Relaxed structures from a DFT study of C on As's site at the As core of the 90° Shockley partial in BAs (F-43m)

They can include metastable forms and reference structures, such as a clean host or a free molecule. Learned potentials proposed many of the starting structures, and made any amorphous part.

The defect in the dipole's cell (As287B288C, charge +1), relaxed in r2SCAN:
576
Lattice="16.5858 -16.6472 0.0114 18.557 16.6472 -0.0169 0 0 13.5337" pbc="T T T"
As 17.324 -14.201 0.024
B 19.241 -13.493 0.024
As 13.282 -11.441 0.016
As 19.151 -11.419 0.016
B 15.235 -10.737 0.018
B 21.07 -10.7 0.011
As 9.281 -8.68 0.017
As 15.202 -8.652 0.013
As 21.041 -8.644 0.007
B 17.161 -7.964 0.012
As 17.184 -5.884 0.011
B 24.941 -5.258 0.017
B 7.259 -5.17 0.011
B 13.264 -5.174 0.009
B 19.148 -5.202 0.005
As 7.191 -3.076 0.003
As 13.347 -3.083 0.009
B 3.212 -2.429 0.024
B 15.361 -2.415 0.009
As 15.581 -0.338 0.022
B 17.565 0.348 0.003
B 0.983 0.355 0.032
As 17.799 2.423 0.008
As 29.99 2.371 0.013
As 6.49 2.492 0.006
As 12.067 2.557 0.021
B 25.825 3 0.028
B 19.788 3.112 0.004
B 31.932 3.126 0.009
B 14.004 3.177 0.008
As 25.849 5.124 0.014
As 14.079 5.23 0.007
As 19.894 5.19 0.006
B 27.837 5.842 0.004
B 16.023 5.901 0.005
B 21.876 5.869 0.008
As 16.053 7.965 0.005
As 21.908 7.958 0.007
B 12.189 8.639 0.012
B 17.996 8.657 0.002
B 23.877 8.652 0.011
As 12.176 10.677 0.027
As 17.974 10.732 0
As 23.86 10.752 0.004
B 14.097 11.372 -0.008
B 19.913 11.43 0.001
As 19.831 13.51 0
B 26.902 -2.602 0.106
As 2.984 -0.335 0.064
B 6.742 0.396 0.079
B 11.608 0.571 0.294
As 27.205 -0.605 0.406
B 9.952 0.566 0.992
As 29.48 -0.561 1.54
As 9.325 2.544 1.527
As 10.308 -3.003 1.591
B 7.364 5.97 1.644
As 14.402 -14.214 1.71
B 16.331 -13.501 1.714
As 16.233 -11.425 1.709
As 22.038 -11.393 1.693
B 12.253 -10.782 1.707
B 18.171 -10.73 1.707
As 12.236 -8.669 1.699
As 18.137 -8.655 1.703
As 23.931 -8.645 1.677
B 8.29 -7.965 1.709
B 14.211 -7.967 1.706
B 20.079 -7.961 1.7
B 25.874 -7.999 1.694
As 25.87 -5.972 1.702
As 14.232 -5.87 1.706
As 20.1 -5.895 1.698
As 8.291 -5.838 1.698
B 16.216 -5.193 1.704
B 22.05 -5.22 1.693
B 10.281 -5.124 1.651
As 22.125 -3.154 1.689
As 4.24 -3.102 1.718
As 16.311 -3.11 1.704
B 29.691 -2.587 1.694
B 24.073 -2.504 1.682
B 6.199 -2.365 1.729
B 12.39 -2.351 1.684
B 18.308 -2.43 1.692
As 18.494 -0.354 1.688
As 24.241 -0.424 1.672
B 20.496 0.332 1.661
B 33.223 0.345 1.681
B 14.7 0.364 1.727
As 14.905 2.443 1.702
As 20.752 2.402 1.687
As 3.638 2.457 1.709
B 28.867 2.978 1.703
B 16.868 3.122 1.701
B 22.789 3.056 1.685
B 5.519 3.196 1.689
B 11.179 3.31 1.681
As 28.826 5.118 1.695
As 16.969 5.198 1.698
As 22.864 5.154 1.693
As 11.201 5.318 1.687
B 24.862 5.826 1.715
B 13.143 5.934 1.696
B 18.931 5.886 1.697
As 13.155 7.973 1.702
As 18.967 7.966 1.696
As 24.879 7.95 1.702
B 15.089 8.655 1.695
B 20.927 8.657 1.697
As 15.067 10.714 1.694
As 20.909 10.745 1.695
B 16.99 11.417 1.691
B 22.864 11.455 1.697
As 16.903 13.487 1.681
B 18.82 14.198 1.687
As 18.609 16.292 1.695
B 27.803 -5.326 1.754
As 27.79 -3.299 1.796
As 12.734 -0.277 1.768
B 3.961 0.377 1.769
As 26.738 2.305 1.772
As 6.029 -0.265 1.866
B 26.194 0.272 1.936
As 9.849 -0.232 3.026
B 8.352 3.278 3.249
B 9.404 -2.297 3.291
As 32.271 -0.384 3.343
B 23.312 0.289 3.342
B 30.23 0.306 3.314
As 8.328 5.303 3.315
As 17.327 -14.202 3.405
B 19.241 -13.49 3.408
As 13.278 -11.447 3.397
As 19.148 -11.421 3.399
B 15.233 -10.742 3.398
B 21.071 -10.719 3.392
As 9.279 -8.683 3.399
As 15.202 -8.657 3.396
As 21.037 -8.661 3.39
B 11.249 -7.953 3.387
B 17.16 -7.968 3.395
B 22.97 -7.98 3.377
As 17.185 -5.888 3.393
As 22.974 -5.94 3.386
As 11.259 -5.832 3.369
B 24.917 -5.321 3.391
B 13.254 -5.158 3.398
B 19.147 -5.203 3.391
B 7.309 -5.111 3.398
As 24.929 -3.304 3.398
As 30.632 -3.21 3.406
As 13.32 -3.06 3.406
As 19.237 -3.13 3.389
As 7.297 -2.972 3.392
B 21.201 -2.451 3.386
B 3.193 -2.433 3.401
B 15.355 -2.408 3.404
As 21.359 -0.376 3.369
As 2.967 -0.339 3.415
As 15.565 -0.332 3.439
B 17.576 0.347 3.408
B 0.99 0.357 3.392
B 11.79 0.4 3.443
As 23.721 2.349 3.413
As 17.806 2.422 3.392
As 29.962 2.381 3.376
As 12.028 2.491 3.372
As 6.468 2.558 3.395
B 13.979 3.142 3.39
B 19.799 3.107 3.385
B 31.922 3.117 3.378
As 25.844 5.122 3.433
As 14.065 5.21 3.388
As 19.9 5.189 3.386
B 27.838 5.836 3.396
B 16.014 5.889 3.388
B 21.886 5.865 3.387
B 10.251 5.971 3.376
As 10.249 7.996 3.387
As 16.046 7.957 3.387
As 21.918 7.964 3.386
B 12.195 8.635 3.4
B 17.99 8.653 3.387
B 23.892 8.669 3.39
As 12.185 10.669 3.42
As 17.969 10.728 3.384
As 23.887 10.783 3.384
B 14.1 11.381 3.394
B 19.907 11.426 3.384
As 19.818 13.504 3.38
B 15.931 14.178 3.376
B 26.825 -2.602 3.506
B 25.815 3 3.475
B 6.921 0.562 3.692
As 26.511 -0.6 3.811
B 8.567 0.556 4.4
As 24.229 -0.581 4.935
As 9.191 2.526 4.929
As 10.295 -3.003 5.039
B 33.217 0.345 5.047
B 7.371 5.959 5.032
As 14.388 -14.217 5.09
B 16.324 -13.506 5.096
As 16.228 -11.429 5.093
As 22.035 -11.385 5.092
B 12.278 -10.75 5.089
B 18.167 -10.734 5.091
As 12.251 -8.652 5.08
As 18.132 -8.66 5.088
As 23.935 -8.647 5.067
B 8.289 -7.969 5.091
B 14.219 -7.958 5.086
B 20.074 -7.971 5.083
B 25.873 -7.983 5.088
As 25.871 -5.954 5.098
As 14.24 -5.868 5.083
As 20.091 -5.908 5.085
As 8.291 -5.845 5.086
B 27.807 -5.309 5.122
B 16.222 -5.193 5.086
B 22.036 -5.243 5.081
B 10.275 -5.125 5.066
As 22.093 -3.194 5.086
As 4.22 -3.12 5.085
As 16.321 -3.114 5.09
B 24.031 -2.59 5.108
B 29.651 -2.511 5.087
B 6.159 -2.368 5.082
B 18.315 -2.428 5.091
B 12.342 -2.347 5.118
As 18.507 -0.353 5.093
As 29.473 -0.415 5.054
B 20.488 0.336 5.077
B 3.842 0.373 5.122
B 14.583 0.37 5.144
As 14.89 2.441 5.09
As 20.74 2.408 5.085
As 3.634 2.464 5.09
B 16.863 3.118 5.081
B 22.76 3.075 5.092
B 28.951 3.083 5.096
B 5.523 3.216 5.091
B 11.129 3.183 5.061
As 11.173 5.247 5.067
As 16.967 5.196 5.08
As 22.854 5.166 5.088
As 28.876 5.173 5.084
B 13.122 5.9 5.081
B 18.932 5.882 5.078
B 24.848 5.85 5.102
As 13.144 7.952 5.089
As 18.967 7.962 5.077
As 24.873 7.961 5.087
B 15.084 8.637 5.079
B 20.926 8.651 5.078
As 15.069 10.696 5.079
As 20.905 10.738 5.075
B 16.99 11.415 5.076
B 22.858 11.442 5.075
As 16.909 13.49 5.074
B 18.828 14.199 5.075
As 18.624 16.294 5.061
As 27.788 -3.278 5.162
As 5.795 -0.283 5.173
As 12.503 -0.255 5.24
As 26.985 2.341 5.166
B 27.525 0.299 5.328
As 8.673 -0.263 6.405
B 9.141 -2.329 6.665
As 21.449 -0.389 6.737
As 32.348 -0.376 6.749
B 23.505 0.258 6.729
B 30.408 0.3 6.717
B 8.348 3.261 6.662
As 8.32 5.292 6.72
As 17.325 -14.201 6.791
B 19.241 -13.493 6.791
As 13.283 -11.44 6.784
As 19.151 -11.419 6.784
B 15.236 -10.736 6.786
B 21.07 -10.699 6.779
As 9.281 -8.679 6.784
As 15.203 -8.651 6.781
As 21.042 -8.644 6.777
B 11.254 -7.963 6.769
B 17.162 -7.964 6.781
B 22.979 -7.957 6.763
As 11.272 -5.852 6.751
As 17.184 -5.884 6.78
As 22.992 -5.909 6.777
B 24.943 -5.259 6.788
B 7.259 -5.17 6.777
B 13.264 -5.173 6.775
B 19.149 -5.202 6.78
As 30.612 -3.224 6.775
As 7.191 -3.076 6.769
As 13.347 -3.083 6.775
As 19.257 -3.127 6.79
B 21.247 -2.457 6.798
B 3.213 -2.429 6.792
B 15.361 -2.415 6.776
As 2.984 -0.335 6.832
As 15.581 -0.338 6.788
B 17.565 0.349 6.771
B 0.983 0.356 6.8
B 6.742 0.396 6.846
As 23.765 2.342 6.76
As 17.799 2.423 6.775
As 29.993 2.374 6.784
As 6.49 2.493 6.775
As 12.067 2.557 6.789
B 25.827 3.004 6.808
B 19.788 3.112 6.773
B 31.934 3.127 6.778
B 14.004 3.177 6.775
As 25.849 5.126 6.784
As 14.079 5.23 6.775
As 19.894 5.19 6.773
B 27.838 5.843 6.772
B 16.023 5.901 6.771
B 21.876 5.869 6.776
B 10.246 5.964 6.759
As 10.241 8.004 6.774
As 16.053 7.965 6.772
As 21.908 7.958 6.773
B 12.189 8.64 6.781
B 17.996 8.657 6.769
B 23.877 8.652 6.778
As 12.176 10.678 6.8
As 17.974 10.732 6.768
As 23.86 10.752 6.77
B 14.098 11.373 6.763
B 19.914 11.431 6.768
As 19.832 13.51 6.769
B 15.921 14.177 6.766
As 24.965 -3.218 6.874
B 26.903 -2.594 6.877
B 11.608 0.571 7.061
As 27.205 -0.596 7.182
B 9.952 0.565 7.759
As 29.476 -0.558 8.311
As 9.325 2.544 8.295
B 10.281 -5.124 8.418
As 10.307 -3.003 8.357
B 12.389 -2.352 8.45
B 20.49 0.335 8.435
B 7.365 5.979 8.413
As 14.404 -14.212 8.478
B 16.333 -13.499 8.482
As 16.234 -11.424 8.476
As 22.041 -11.387 8.462
B 12.253 -10.781 8.475
B 18.172 -10.728 8.475
As 12.235 -8.668 8.466
As 18.139 -8.654 8.471
As 23.934 -8.632 8.451
B 8.29 -7.965 8.476
B 14.21 -7.967 8.473
B 20.08 -7.957 8.469
B 25.862 -7.953 8.484
As 14.231 -5.87 8.473
As 20.101 -5.894 8.469
As 25.848 -5.903 8.512
As 8.291 -5.838 8.464
B 27.797 -5.317 8.513
B 16.213 -5.193 8.472
B 22.044 -5.217 8.474
As 22.179 -3.163 8.511
As 4.241 -3.102 8.485
As 16.302 -3.11 8.474
B 29.65 -2.586 8.484
B 6.2 -2.364 8.496
B 18.292 -2.429 8.469
As 24.265 -0.482 8.489
As 18.49 -0.353 8.457
As 12.733 -0.278 8.534
B 33.225 0.347 8.452
B 3.962 0.378 8.536
B 14.699 0.364 8.493
As 26.743 2.304 8.547
As 14.904 2.443 8.469
As 20.749 2.405 8.457
As 3.639 2.46 8.476
B 28.868 2.981 8.473
B 16.867 3.123 8.467
B 22.785 3.067 8.461
B 5.52 3.2 8.456
B 11.179 3.308 8.45
As 28.827 5.119 8.463
As 16.969 5.198 8.464
As 22.862 5.16 8.463
As 11.202 5.316 8.46
B 24.86 5.83 8.484
B 13.143 5.935 8.464
B 18.931 5.887 8.463
As 13.156 7.975 8.472
As 18.968 7.966 8.462
As 24.878 7.952 8.47
B 15.09 8.655 8.463
B 20.927 8.659 8.463
As 15.067 10.713 8.464
As 20.91 10.746 8.462
B 16.99 11.417 8.46
B 22.865 11.455 8.463
As 16.908 13.488 8.455
B 18.823 14.199 8.458
As 18.611 16.294 8.465
As 27.724 -3.296 8.6
As 6.029 -0.264 8.633
B 26.196 0.272 8.722
B 24.207 -2.644 8.764
As 9.849 -0.233 9.793
B 8.352 3.281 10.017
B 22.995 -7.932 10.144
As 11.258 -5.832 10.136
B 9.404 -2.298 10.058
As 21.36 -0.379 10.134
As 32.268 -0.382 10.11
B 23.311 0.297 10.106
B 30.227 0.309 10.08
As 29.963 2.383 10.144
As 12.029 2.487 10.139
B 31.922 3.118 10.145
As 8.329 5.306 10.082
B 10.249 5.98 10.143
As 19.823 13.504 10.148
B 15.923 14.179 10.143
As 17.33 -14.198 10.173
B 19.245 -13.484 10.175
As 13.278 -11.447 10.164
As 19.155 -11.412 10.166
B 15.233 -10.742 10.165
B 21.079 -10.702 10.159
As 9.279 -8.683 10.166
As 15.201 -8.657 10.163
As 21.054 -8.635 10.157
B 11.248 -7.953 10.154
B 17.159 -7.968 10.162
As 17.182 -5.889 10.16
As 23.02 -5.871 10.155
B 13.253 -5.159 10.165
B 19.142 -5.203 10.158
B 7.309 -5.111 10.165
B 24.915 -4.969 10.164
C 24.933 -3.284 10.176
As 30.619 -3.209 10.171
As 13.314 -3.06 10.173
As 19.231 -3.13 10.156
As 7.298 -2.972 10.159
B 21.189 -2.459 10.153
B 3.196 -2.432 10.168
B 15.346 -2.408 10.171
As 2.968 -0.337 10.182
As 15.561 -0.332 10.206
B 17.571 0.35 10.175
B 0.993 0.36 10.159
B 11.79 0.397 10.21
As 17.804 2.424 10.158
As 23.717 2.351 10.178
As 6.468 2.56 10.162
B 25.812 3.001 10.242
B 13.979 3.142 10.157
B 19.795 3.111 10.151
As 25.843 5.123 10.2
As 14.066 5.211 10.155
As 19.899 5.192 10.153
B 27.837 5.836 10.163
B 16.015 5.889 10.154
B 21.883 5.873 10.154
As 10.244 8.01 10.153
As 16.048 7.956 10.153
As 21.917 7.968 10.153
B 12.192 8.642 10.166
B 17.991 8.652 10.154
B 23.892 8.671 10.157
As 12.177 10.676 10.185
As 17.97 10.727 10.151
As 23.887 10.785 10.151
B 14.094 11.382 10.161
B 19.908 11.426 10.151
B 26.501 -2.734 10.269
B 6.921 0.564 10.458
As 26.469 -0.65 10.576
B 8.567 0.556 11.167
B 24.154 -2.71 11.559
As 24.23 -0.634 11.648
As 9.191 2.526 11.694
As 12.249 -8.653 11.846
As 23.937 -8.635 11.828
B 20.074 -7.967 11.848
B 25.861 -7.94 11.833
As 20.091 -5.907 11.848
As 25.85 -5.889 11.826
B 22.028 -5.242 11.836
B 10.274 -5.125 11.833
As 22.148 -3.204 11.801
As 10.294 -3.003 11.807
B 29.603 -2.512 11.825
B 6.16 -2.367 11.85
B 18.3 -2.428 11.848
As 29.459 -0.418 11.812
B 20.482 0.34 11.834
B 33.216 0.346 11.812
As 20.737 2.412 11.848
B 16.863 3.118 11.848
B 22.755 3.089 11.847
B 11.13 3.182 11.825
As 11.175 5.245 11.828
As 16.967 5.196 11.847
As 28.873 5.169 11.85
B 13.122 5.901 11.846
B 18.931 5.883 11.845
B 7.372 5.967 11.796
As 18.967 7.963 11.845
B 15.085 8.637 11.845
B 20.926 8.652 11.845
As 15.067 10.695 11.842
As 20.906 10.739 11.842
B 16.989 11.415 11.841
B 22.858 11.443 11.843
As 16.911 13.49 11.835
B 18.829 14.2 11.839
As 18.625 16.295 11.827
As 14.389 -14.216 11.856
B 16.324 -13.505 11.862
As 16.229 -11.429 11.859
As 22.038 -11.379 11.858
B 12.276 -10.752 11.856
B 18.168 -10.732 11.858
As 18.134 -8.659 11.853
B 8.288 -7.968 11.858
B 14.218 -7.959 11.853
As 14.238 -5.869 11.851
As 8.291 -5.844 11.853
B 27.801 -5.307 11.895
B 16.219 -5.193 11.852
As 27.72 -3.283 11.887
As 4.221 -3.119 11.853
As 16.312 -3.114 11.854
B 12.341 -2.347 11.886
As 18.503 -0.352 11.856
As 5.796 -0.283 11.939
B 3.844 0.375 11.889
B 14.582 0.37 11.911
As 26.981 2.327 11.922
As 14.889 2.441 11.857
As 3.635 2.466 11.857
B 28.946 3.078 11.861
B 5.524 3.22 11.857
As 22.852 5.174 11.851
B 24.847 5.853 11.867
As 13.145 7.953 11.852
As 24.873 7.962 11.853
As 12.502 -0.256 12.007
B 27.506 0.275 12.077
As 8.674 -0.263 13.172
B 9.141 -2.328 13.433
B 23.497 0.262 13.438
B 8.348 3.261 13.426
B 11.253 -7.963 13.536
B 22.978 -7.958 13.526
As 11.272 -5.852 13.518
As 22.991 -5.91 13.531
As 24.962 -3.214 13.49
As 30.605 -3.225 13.511
As 19.257 -3.128 13.528
B 21.247 -2.457 13.505
As 21.447 -0.388 13.487
As 32.344 -0.377 13.51
B 30.401 0.297 13.474
As 23.761 2.345 13.498
As 8.32 5.291 13.482
B 10.246 5.963 13.511
As 10.241 8.003 13.513
B 15.917 14.176 13.516
